Calculated properties

Crystal & Space group & Method & D(E) averaged from about 0.4 eV below to about 0.4 eV above E$_{F}$ [states/eV per atom] \\
\hline
C54 TiSi2 & Fddd & PW91 & 0.362 \\